Calculated properties

DFT (PBEsol) run on CoSi in P213, antisite disorder, long-range order parameter 0.75, where 1 is ordered and 0 random, begun with parallel moments finished: density of states at the Fermi level = 0.53 states/(eV atom), energy per atom relative to the perfect crystal = 0.250 eV/atom
r2SCAN meta-GGA run on Cu in Fm-3m, Ni-P pair (Ni on Cu's site and P on Cu's site), 108-site supercell, pair separation 2.29 Å, lattice-site separation 2.53 Å, 4 common host neighbors finished: local magnetic moment on Ni = 0.00 μ_B, local magnetic moment on P = 0.00 μ_B
r2SCAN meta-GGA run on indium gallium oxide (amorphous, 1 In per 2 Ga), Ga atom (bonded to 4 O; 3.70 Å from the defect) at an O vacancy (charge +2; the missing O was bonded to 2 In and 1 Ga; nearest metals Ga at 2.1 Å, In at 2.2 Å, In at 2.4 Å, Ga at 2.9 Å and Ga at 3.4 Å) (remark: not checked against measurements; a learned potential made the glass; without the cell's charged background, about 0.2 eV higher per unit of positive charge; with the core hole its sign may differ) finished: Ga 1s binding energy shift without final-state effects, relative to the Ga average in the defect-free film = -0.20 eV, initial-state contribution to the Ga 1s binding energy shift, referenced to the same atom with no defect present = -0.09 eV
HSE06 hybrid DFT run on HfSiO4 in I41/amd, Mg on Si's site (remark: this charge state isn't settled) finished: Mg–O nearest-neighbour bond length for charge +3 = 1.92 angstrom, distance of the Mg atom from the lattice site, charge +3 = 1.82 angstrom
r2SCAN + defect scattering theory run on TiSi2 in Fddd, S on Si's site near Si on Ti's site, axes labelled so that c > b > a (remark: not checked against measurements) finished: isotropic average of the dilute-limit defect resistivity per at.% = 30.9 μΩ cm per at.%, dρ_0,a/dc (c → 0) = 30.5 μΩ cm per at.%, specific residual resistivity along the b axis (dilute limit) = 30.0 μΩ cm per at.%, c-axis residual resistivity per atomic percent in the dilute limit = 32.1 μΩ cm per at.%
PBEsol ΔSCF on r2SCAN+rVV10 geometries run on adsorbate-free In2O3(111) in the bixbyite structure, O atom (bonded to H and C, and to In of the surface; donating an H bond to O) of intact adsorbed iPrOH, adsorbed at an areal density of 0.56/nm² (remark: not checked against measurements) finished: O 1s core-level shift (CLS) vs. O bonded to H and C in gas-phase iPrOH = -0.65 eV
HSE06 hybrid DFT run on HfZrO4 in Pc, La(Hf)–Ta(Hf), ordered alloy, ground-state structure in each charge state (remark: not checked against measurements) finished: algebraically smallest eigenvalue of P_ij, the elastic dipole tensor, in the 0 charge state (positive if the crystal expands) = 10.6 eV, intermediate principal elastic dipole component, charge 0 (sign convention: positive = expansive) = 14.2 eV, largest eigenvalue of the defect force-dipole tensor at charge 0 (positive when the defect expands the lattice) = 18.6 eV
LAK on r2SCAN geometries run on indium zinc oxide (amorphous, 5 In per 1 Zn), O atom (neighbours In at 2.13 Å (which has 5 O), In at 2.16 Å (5 O), In at 2.28 Å (6 O), In at 2.38 Å (5 O); 2.61 Å from the defect) at interstitial H (charge -1; as H on metal; nearest metals In at 1.9 Å, In at 1.9 Å, In at 2.3 Å, In at 3.0 Å and Zn at 3.6 Å) (remark: such values missed their lab check; a learned potential made the glass; usually not the lowest form at this charge) finished: ¹⁷O C_Q = 2.94 MHz, electric-field-gradient (EFG) asymmetry η = 0.06
PBEsol on HSE06 geometries run on Al2O3 on Ge(001), Ge dangling bond (backed by three Ge) with added F (charge 0; 0.4 Å into the amorphous Al2O3 from the interface; nearest its centre are F at 0.9 Å, Ge at 0.9 Å and O at 2.1 Å) in a stack (remark: atoms' shifts narrowly missed their lab check; one small model of the interface; the defect has rebonded away from its first site) finished: defect-induced O 1s core-level binding energy shift (initial-state approximation, single atom at 3.7 Å from the defect centre, higher-valued of 2 groups there) = 0.00 eV, initial-state contribution to the defect-induced O 1s binding-energy shift of an atom 3.8 Å from the defect's center = -0.04 eV, initial-state contribution to the defect-induced O 1s binding-energy shift of an atom 3.9 Å from the defect's center = -0.03 eV, initial-state contribution to the defect-induced Al 2p binding-energy shift of an atom 4.0 Å from the defect's center = 0.10 eV, initial-state contribution to the defect-induced O 1s binding-energy shift of an atom 4.3 Å from the defect's center = 0.02 eV, initial-state contribution to the defect-induced Al 2p binding-energy shift of an atom 4.4 Å from the defect's center = 0.10 eV
r2SCAN on r2SCAN+rVV10 geometries run on a-InGaZnO4 (6.9 OH/nm²), surface O atom (bonded to Ga and 2 In; 3.2 Å below the adsorbate-free surface's top heavy atom) beside the adsorbed product of the step O-H* + O-ZnEt* → (O)2Zn* + C2H6 (earlier: ZnEt2 binds at O-H and loses Et as C2H6), adsorbed at an areal density of 0.86/nm² (remark: one small patch, and a learned potential made the glass; the surface is metastable, as it has a lower form; the product may have lower forms) finished: Bader effective charge of oxygen in the ground state = -1.26 e, Bader charge on O in the core-hole state, including the charge of the hole = -0.80 e
LAK on r2SCAN geometries run on indium gallium oxide (amorphous, 3 In per 1 Ga), O atom (bonded to 2 In and 2 Ga; 3.92 Å from the defect) at an O vacancy holding two H (charge +2; as one H on metal and a hydroxyl; the missing O was bonded to 3 In and 1 Ga; nearest metals Ga at 2.0 Å, In at 2.1 Å, In at 2.2 Å, In at 2.4 Å and In at 3.6 Å) (remark: such values missed their lab check; a learned potential made the glass) finished: ¹⁷O C_Q = 1.05 MHz
HSE06 hybrid DFT run on wurtzite ZnO, Cu(Zn)–v(O), total spin moment of 1 μB in the 0 charge state and 0 μB in the -1 charge state (remark: one charge is never the lowest (negative U); the carrier changes its orbital on the way; such barriers missed their lab check, and real ones can be far lower) finished: classical activation energy for electron capture at charge 0, from the CC diagram = 0.03 eV, electron capture barrier from Marcus theory (initial charge state 0) = 0.02 eV, nonradiative hole capture barrier in the Marcus approximation, charge state -1 before capture = 0.17 eV
r2SCAN+rVV10 run on free-standing wurtzite (P6_3mc) AlN(0001) slab with 7 cation layers, 2×2 cell, 3 OH⁻ on the positive face and 3 H⁺ on the negative face, 1 Y substituting Al per 33 Å² cell, dopants in the outermost cation layer of the positive face (remark: not checked against measurements; includes a lasting rearrangement of the host) finished: mean Δ bond vector, doped vs undoped, cation layer 1 from the positive end of the polarization = 0.73 angstrom, mean Δ bond vector, doped vs undoped, cation layer 2 from the positive end of the polarization = 0.12 angstrom, mean Δ bond vector, doped vs undoped, cation layer 3 from the positive end of the polarization = 0.04 angstrom, mean Δ bond vector, doped vs undoped, cation layer 4 from the positive end of the polarization = 0.01 angstrom, mean Δ bond vector, doped vs undoped, cation layer 5 from the positive end of the polarization = 0.00 angstrom, mean Δ bond vector, doped vs undoped, cation layer 6 from the positive end of the polarization = 0.00 angstrom
r2SCAN on HSE06 geometries run on beta-Ga2O3 in C2/m, Zn on Ga's site next to a vacancy of O, charge 0, spin 1/2, on the O site with 3 Ga at a mean 1.91 Å and the Ga site with 6 O at a mean 2.00 Å, about C1 symmetry, nucleus: Zn with 5 O at 1.96 to 2.16 Å, part of the defect, 3.38 Å from the atom with the most spin (remark: this charge is never the stable one) finished: ⁶⁷Zn electric quadrupole coupling e²qQ/h = 28.8 MHz, spin-up minus spin-down electron count in the atom's Voronoi cell = 0.059 electrons
HSE06 + transition-state theory with a kT/h prefactor run on Si dangling bond backed by two Si and one Ge near the SiO2/Si0.75Ge0.25(110) interface, with the Si0.75Ge0.25 strained to Si, 0.8 Å into the Si0.75Ge0.25 from interface 2, total charge 0, reaction: Si-H → bare Si + H in a nearby bond (remark: one path at one site in one model; more than one step, with one saddle converged; this method missed its lab check) finished: lg(k_f/s⁻¹), ZPE-corrected, at 125 °C = -20.5, lg(k_f/s⁻¹), ZPE-corrected, at 400 °C = -6.6
PBEsol on r2SCAN geometries run on Ti3SiC2 in P6_3/mmc, point defect Nb(i) (remark: not checked against measurements; a lower, disordered structure isn't counted; it pushes an atom of Ti off its site) finished: solution energy of Nb relative to bulk Nb = 2.54 eV
transition-state theory with Eckart tunneling on ωB97M-V//ωB97X-D3(BJ) run on Co(CH2CHCH2)(CO)3 + HI → CoI(CO)3 + CH3CHCH2 (gas-phase protonolysis) (remark: this method missed its lab check on rates; needs a change of spin, so may be far slower; a path in another spin may be far faster) finished: log10(k_∞/k_coll) at 100 °C on the singlet surface = -14.0, log10(k_∞/k_coll) at 200 °C on the singlet surface = -11.9, log10(k_∞/k_coll) at 300 °C on the singlet surface = -10.5, log10(k_∞/k_coll) at 400 °C on the singlet surface = -9.5
r2SCAN on r2SCAN+rVV10 geometries run on Ta in place of Hf paired with N in place of O at the 180° domain wall on (100) in polar orthorhombic (Pca21) HfO2, tetragonal mode flipped across the wall, polar layers aligned, charge state 0, fractional positions (0, 0, 0) and (0.25, -0.25, 0.25) in the non-polar parent cell, O site of coordination 3, 1 defect per 51 Å² of wall, O passing through the cation plane as the wall moves (remark: not checked against measurements; the wall slides freely from some places) finished: overall DW propagation barrier across the defect site (easier direction) = 0.266 eV, overall activation energy for the domain wall to cross the defect, harder direction = 0.333 eV
r2SCAN meta-GGA run on InP (F-43m) at a substitutional Zr doping level of 6.1×10²⁰ cm⁻³ (In-site dopant fraction x = 3.12%), periodic charge-neutral dopants, lattice of the undoped crystal from vdW-corrected r2SCAN (rVV10), site point group -42m, no spin-orbit coupling (remark: not checked against measurements; another form is close in energy, and other methods may prefer it; dopant states pin the Fermi level, so the carrier count is an estimate) finished: proportion of the CBM wavefunction residing on Zr = 0.3 %, CB edge exchange splitting (minority spin minus majority spin) = 0.007 eV
rev-vdW-DF2 run on N2 adsorbed on Mo(110) precovered with 2.3 (Cp) per nm², 1.75 nm² cell (remark: this method missed its lab check on clean surfaces; the clean surface's cell may differ in width) finished: coverage-induced change in adsorption energy from the clean surface (positive if weaker) = -0.01 eV
CCSD(T)//ωB97X-D3(BJ) run on the gas-phase dissociative electron attachment e⁻ + Se(NH2)(OtBu) → Se(NH2) + OtBu⁻ (remark: not checked against measurements) finished: 0 K thermochemical threshold energy = 0.51 eV
HISS run on Si dangling bond (backed by two C and one N) with added OH near the interface of nitrided SiO2 on 4H-SiC(11-20), interface 1, depth 0.7 Å on the 4H-SiC side (remark: one site in one model; shallow levels aren't counted; a lower structure may be missing; its depth differs with its charge) finished: stable charge state across the 4H-SiC band gap = 0.00 e
BEEF-vdW on rev-vdW-DF2 geometries run on clean (110) facet of RuAl, ordered monolayer of the thiol C11H24S (R-SH → RS* + ½ H2, R = undecyl), areal density 3.99 nm⁻², 1-molecule supercell (remark: this kind of calculation missed its lab check; r2SCAN+rVV10's magnetism here may be an artefact; such changes were mostly too negative) finished: coating-induced work function change = -1.07 eV
ωB97M-V//r2SCAN+rVV10 run on otherwise clean GaAs(111)A with the 2×2 reconstruction, reaction H2(g) + CH3* → H* + CH4(g) (exchange with a surface group; the molecule's H atom bonds to the surface group's C atom, and the rest of the molecule stays on the surface) at a surface Ga atom, adjacent As-H group, surface supercell of 1.66 nm² (remark: not checked against measurements) finished: activation energy from the adsorbed state = 1.75 eV, transition state energy with respect to the isolated reactants = 1.66 eV, energy barrier of the reverse surface reaction, from adsorbed products = 2.18 eV, overall energy barrier including desorption (largest rise from any state to a later one) = 1.75 eV
LAK on r2SCAN geometries run on amorphous In-Ga-Zn oxide (In:Ga:Zn = 2:1:1), In atom (bonded to 6 O; 3.12 Å from the defect) at interstitial H (charge +1; as a hydroxyl; nearest metals In at 2.5 Å, In at 2.5 Å, Ga at 2.5 Å, Ga at 2.5 Å and In at 2.9 Å) (remark: such values missed their lab check, which had only other elements; a learned potential made the glass) finished: nuclear quadrupole interaction constant C_Q(¹¹⁵In) = -179 MHz
r2SCAN+rVV10 run on initially bare tetragonal SrTiO3(001), TiO2-ended, after replacing 5.0 O per nm² by S, 1.21 nm² supercell (remark: a rebuilt layer, which a real surface needn't reach) finished: pre-modification mean Bader charge, lifted surface Sr bonded to 4 added S = 1.62 e, Bader charge after modification (mean), lifted surface Sr bonded to 4 added S = 1.58 e, Sr–O bond length before modification, averaged over the intact back bonds of raised surface Sr bonded to 4 added S = 2.628 angstrom, mean interatomic distance r(Sr–O) in the modified structure for intact back bonds of outward-displaced surface Sr coordinated by 4 added S = 2.991 angstrom
r2SCAN ΔSCF on HSE06 geometries run on amorphous Al2O3/amorphous InGaZnO4 heterostructure, added F atom (bonded to 1 Ga at 1.93 Å and 1 Zn at 2.11 Å with an angle of 117°; 2.6 Å into the amorphous InGaZnO4 from the interface) at Sn on Ga's site with added F (charge 0; 2.8 Å into the amorphous InGaZnO4 from the interface) in a stack (remark: atoms' shifts narrowly missed their lab check; one small model of the interface; includes a wider rearrangement of the stack) finished: F 1s BE vs. amorphous InGaZnO4 VBM (calibrated to one measured line) = 682.33 eV
r2SCAN meta-GGA run on Cu segregated to the coincidence interface between Rh(111) and TiN(001), solute on an Rh site, 1.3 Å from the interface, 1.00 nm²/solute, 16:11 matched surface cells, rotated 4.3°, TiN strained by 2.4%/-0.8% (remark: not checked against measurements; an idealized interface, with no sites tried inside the TiN) finished: segregation energy from substitutional solution in bulk rhodium (negative when the solute is bound) = -0.22 eV
transition-state theory on r2SCAN+rVV10 run on a single Ga adatom on bare NiSi(010), in the setting Pnma, whose b is the shortest axis (remark: this method missed its lab check on barriers; probably depends on the cell's size; the thin slab distorts; the surface is metastable, as it has a lower form) finished: surface-diffusion hop rate per path, lowest-barrier direction, 25 °C = 1600 s⁻¹, surface-diffusion hop rate per path, lowest-barrier direction, 100 °C = 110000 s⁻¹, surface-diffusion hop rate per path, lowest-barrier direction, 250 °C = 1.5e+07 s⁻¹, surface-diffusion hop rate per path, lowest-barrier direction, 400 °C = 2.2e+08 s⁻¹
HSE06 ΔSCF on r2SCAN+rVV10 geometries run on hydroxylated monoclinic HfO2(001) surface (7.6 bridging OH/nm²), surface Hf atom (bonded to 6 O, and to N of the adsorbate; 0.9 Å below the adsorbate-free surface's top heavy atom) beside the adsorbed product of the step O-H* + O-Hf(C5H5)(NMe2)2* → (O)2Hf(C5H5)(NMe2)* + HNMe2 (earlier: HfCp(NMe2)3 binds at O-H and loses NMe2 as HNMe2), adsorbed at an areal density of 0.95/nm² (remark: its lab check passed, but had no case like this; the product may have lower forms; less sure for a transition metal in a compound) finished: hafnium 4f7/2 core-electron binding energy shift (ΔCEBE) from the same level in the substrate = -0.04 eV
B3LYP-D4/C-PCM with 12 explicit outer waters run on aqueous [Sn(HSO4)(H2O)4]⁺, roughly square pyramidal, singlet, ligand bound by 1 sulfuryl O, protonated at sulfuryl O; ligand, in any protonation state: sulfate finished: average Sn–O bond length to the ligand's sulfuryl O atoms = 2.659 angstrom, average tin–water bond length = 2.429 angstrom, count of donated hydrogen bonds to outer-sphere water = 7, no. of H-bonds accepted from outer H₂O = 3
DD-PBE0 on HSE06 geometries run on monoclinic ZrO2 in P21/c, Cl on O's site next to Y on Zr's site, charge -1, spin 1/2, on the O site with 3 Zr at a mean 2.09 Å, about C1 symmetry, nucleus: Zr with 7 O at 2.00 to 2.34 Å, 3.29 Å from the atom with the most spin finished: spin-up minus spin-down electron count in the atom's Voronoi cell = 0.018 electrons